{"formula": "NH2/H-terminated AlN(10-10) (one NH2 on each surface Al, one H on each surface N)", "case": "band of the N-H stretch of hydrogen-bonded NH bonded to three Al (one mode per cell) at the reacting site after the step N-H* + MoO2Cl2 → N-MoO2Cl* + HCl, slab model with a cell area of 0.9 nm²", "xc": "DFT (PBEsol)", "remark": "not checked against measurements; the product may have lower forms; rough, from few k-points", "in-plane infrared intensity I_x + I_y per cell [km/mol]": 470}
{"formula": "organosilicate glass (SiCOH) with one methyl group to three Si (modelled as Si30C10O55H30)", "case": "reaction Si-O + HCl → Si-Cl + H-O of one molecule with one Si-O bond, lowest found in a search over such bonds", "xc": "r²SCAN+rVV10", "remark": "this method missed its lab check on reaction energies; the glass is a bond-switching model", "reaction energy relative to the gas-phase molecule and the pristine glass (negative = exothermic) [eV]": -0.39}
{"formula": "hydroxylated monoclinic HfO2(-111) with terminal and bridging OH densities of 2.3 and 2.3 nm⁻² respectively", "case": "band of the symmetric Si-C stretch of CH3 bonded to Si (one mode per cell) at the reacting site after the step O-H* + SiMe3Cl → O-SiMe3* + HCl, slab model with a cell area of 1.3 nm²", "xc": "rev-vdW-DF2", "remark": "not checked against measurements; the product may have lower forms", "infrared intensity I_⊥ (per cell, field perpendicular to the surface plane) [km/mol]": 0.3}
{"formula": "isolated neutral Ge–Pb diatomic system", "case": "head-on impact, CM-frame energies, lowest electronic state obtained", "xc": "scalar-relativistic ωB97M-V", "remark": "not checked against measurements", "turning-point distance for a collision energy of 300 eV [Å]": 0.935, "turning-point distance for a collision energy of 1000 eV [Å]": 0.692, "turning-point distance for a collision energy of 3000 eV [Å]": 0.508}
{"formula": "Si3N4", "case": "primary Si recoil, β-Si3N4 structure, PKA coordinated by 4 N, 182-atom supercell, 0 K, recoil direction [-0.9 -0.1 1 -0.09], 56° from the direction to a bonded neighbor, impact parameter 1.3 Å with the N atom 3.0 Å ahead, single trajectory at a PKA energy of 81 eV", "xc": "DFT (r2SCAN)", "remark": "not checked against measurements", "maximum potential energy along the trajectory relative to the perfect crystal [eV]": 55.94}
{"formula": "low-density amorphous InGaZnO4 (5.24 g/cm³)", "case": "O atom (bonded to 1 In, 1 Ga and 1 Zn; 3.40 Å from the defect) at an O vacancy (charge 0; the missing O was bonded to 2 Ga and 1 Zn; nearest metals Ga at 1.5 Å, Ga at 1.6 Å, Zn at 1.9 Å, Zn at 3.1 Å and Ga at 3.7 Å)", "xc": "LAK on r²SCAN geometries", "remark": "such values missed their lab check; a learned potential made the glass", "C_Q(¹⁷O) [MHz]": 5.03}
{"formula": "ZrCp(NMe2)3 adsorbed on bare Cu2O(111)", "case": "molecularly adsorbed at 0.81 per nm²", "xc": "r²SCAN+rVV10", "remark": "partly dissociated, with a bond stretched by over 18%; distant slab atoms move, so it may depend on the cell's size; the surface is metastable, as it has a lower form", "closest bonding distance of adsorbate Zr to surface O [Å]": 2.11, "closest bonding distance of adsorbate N to surface Cu [Å]": 1.96, "largest Zr-N bond length change, adsorbed minus free molecule [Å]": 0.386, "largest Zr-C bond length change, adsorbed minus free molecule [Å]": 0.123, "largest C-N bond length change, adsorbed minus free molecule [Å]": 0.037}
{"formula": "amorphous indium gallium zinc oxide with an atomic ratio of In:Ga:Zn = 4:2:3", "case": "Ga atom (bonded to 5 O; 3.25 Å from the defect) at an O vacancy holding one H (charge +1; as H on metal; the missing O was bonded to 2 In and 1 Ga; nearest metals Ga at 1.7 Å, In at 2.2 Å, In at 2.3 Å, Zn at 2.7 Å and Zn at 3.5 Å)", "xc": "HSE06 on r²SCAN geometries", "remark": "such values missed their lab check; a learned potential made the glass", "⁷¹Ga NMR quadrupolar coupling parameter C_Q [MHz]": 10.7}
{"formula": "reaction CH* → C* + H* on Al-terminated γ-TiAl(110)", "xc": "r²SCAN+rVV10//rev-vdW-DF2", "remark": "the same calculation in rev-vdW-DF2 missed its lab check; the slab's lower magnetic state isn't used", "activation energy (E_a) relative to the adsorbed reactant state [eV]": 1.23}
{"formula": "H2O adsorbed on the (110) facet of Al3Ta with Al as the terminating layer", "xc": "optB88-vdW//rev-vdW-DF2", "remark": "the same calculation in rev-vdW-DF2 missed its lab check on binding energies", "ΔG_ads (harmonic approximation, 200 °C, 10 Pa) [eV]": 0.53, "ΔG_ads (harmonic approximation, 300 °C, 10 Pa) [eV]": 0.74, "ΔG_ads (harmonic approximation, 400 °C, 10 Pa) [eV]": 0.95}
{"formula": "cubic BP", "case": "As_B center, q = +1, S = 1/2, n_def = 1 × 10²⁰ cm⁻³, no scattering by free electrons or holes", "xc": "r²SCAN + T-matrix and Boltzmann transport", "remark": "this method missed its lab check on dopants that give free carriers; leaves out scattering by the defect's spin or reorientation", "average phonon-defect scattering rate at 1.5 THz due to the mass difference only [ns⁻¹]": 0.16, "average phonon-defect scattering rate at 2 THz due to the mass difference only [ns⁻¹]": 0.58, "average phonon-defect scattering rate at 3 THz due to the mass difference only [ns⁻¹]": 4.3, "average phonon-defect scattering rate at 4 THz due to the mass difference only [ns⁻¹]": 27, "average phonon-defect scattering rate at 6 THz due to the mass difference only [ns⁻¹]": 250, "average phonon-defect scattering rate at 8 THz due to the mass difference only [ns⁻¹]": 84}
{"formula": "aqueous-phase hydrolysis of the Si-O linkage by H3O⁺ in the Si(OH)2F-OSiH3 cluster representing SiO2", "case": "1 further explicit water, etchant at 1 mol/L, associative path", "xc": "LC-ωPBE-D3(BJ)/SMD//B3LYP-D4", "remark": "this method missed its lab check; a structure keeps a stray imaginary mode; with so few waters the separated reactants lie too high, so the etchant seems too reactive", "G_rel of transition state 2 (H transfer and Si–O bond rupture, 25 °C, zero at the isolated reactants) [kJ/mol]": 84.1}
{"formula": "Hg solute atom in the Σ9 (221)/[1-10] symmetric tilt GB of face-centred cubic Al", "case": "one impurity atom per 0.96 nm²", "xc": "DFT (r2SCAN)", "remark": "only its sign was checked against measurements", "free-surface minus interface segregation energy per solute atom (Rice-Wang, negative = embrittling), with the most stable site on either fracture surface [eV]": -0.59, "change in ideal work of separation per area, solute in its most stable free-surface site on either side [J/m2]": -0.10}
{"formula": "aqueous cleavage of the In-O bond of [In(OH)3-OSi(OH)3]⁻ (a cluster model of a silicate of In) by H2O2 (keeping its O-O bond)", "case": "3 additional explicit waters, etchant concentration 1 mol/L, via initial coordination of the entering group to the metal", "xc": "PBE0-D3(BJ)/SMD//B3LYP-D4", "remark": "this method missed its lab check; includes the metal's uptake of water; the metal may hold too few waters; forms with a further bridge, which can be much lower, were left out", "Gibbs free energy of the reactant complex relative to the separated reactants at 25 °C [kJ/mol]": -12.5, "Gibbs energy of activation Δ‡G for TS1 measured from the isolated reactants (formation of the In-O bond, 25 °C) [kJ/mol]": -1.8, "relative Gibbs energy of intermediate 1 (bond intact, new group other than H2O on the metal center, 25 °C, separated reactants = 0) [kJ/mol]": -3.6, "Gibbs free energy of TS2 (2 H transfers) relative to the separated reactants at 25 °C [kJ/mol]": 20.5, "second-intermediate free energy referenced to the free reactants (bond not yet broken, entering group other than water bonded to the metal, 25 °C) [kJ/mol]": 18.3, "TS3 free energy vs. free reactants (In-O bond rupture, 25 °C) [kJ/mol]": 24.0}
{"formula": "clean RuAl(110) surface", "case": "surface Ru atom (bonded to 6 Al and 4 Ru, and to F of the adsorbate; 0.1 Å above the adsorbate-free surface's top heavy atom) beside intact adsorbed CF3, surface concentration Γ = 1.00 nm⁻²", "xc": "RPBE ΔSCF on r²SCAN+rVV10 geometries", "remark": "its lab check passed, but had no case like this; its calibration, in a metal, may not carry over; at best metastable, as a reacted form is lower", "Ru 3d5/2 core-electron binding energy (CEBE) from E_F on a scale anchored to one measured line [eV]": 278.63}
{"formula": "Cl on N's site in free-standing monolayer h-BN", "xc": "rev-vdW-DF2", "remark": "depends on the cell's size; not checked against measurements", "formation energy when neutral (from Cl2 gas and N2 gas) [eV]": 4.46}